Calculated properties

With RPBE on rescaled PBEsol geometries, we obtain for the step along [0001] on the (10-10) surface of Co [P63/mmc] (unreconstructed, terrace ending in a close pair of planes, one layer high, from the vicinal (2-1-10) surface with terraces 3.7 Å wide, second lowest-energy edge termination in PBEsol, whose least coordinated atom is Co with 5 neighbours) (remark: the same calculation in r2SCAN+rVV10 missed its lab check) an energy to form one repeat length of step edge of 909 meV and a step line energy of 223.4 meV/Å.